Calculated properties

Q: What does MACE-MPA-0 (machine-learned potential) give for Sb substituting for S in ZrOS (space group P213) (1 in 8)?
A: The ΔE_sub is 3.80 eV.